DFT results

r2SCAN+rVV10 gives the band of the antisymmetric Si-C stretch of CH3 bonded to Si (mixed with the rock of CH3 bonded to Si; motion of the slab's own bonds; one mode per cell) on amorphous SiO2 with 4.1 Si-CH3 per nm² (cell covering 1.5 square nanometres) (remark: such values missed their lab check in r2SCAN+rVV10; one small patch, and a learned potential made the glass) a ν̃_harm of 815 1/cm.

DFT (PBEsol) gives the band of the O-H stretch of weakly hydrogen-bonded OH bonded to Al and Hf (one mode per cell) at the reacting site after the step O-H* + AlEt3 → O-AlEt2* + C2H6 on OH-covered monoclinic HfO2(-111) (2.3 terminal OH nm⁻², 2.3 bridging OH nm⁻²) (cell covering 1.3 square nanometres) (remark: such values missed their lab check in r2SCAN+rVV10; the product may have lower forms) a ν̃_harm of 3580 1/cm.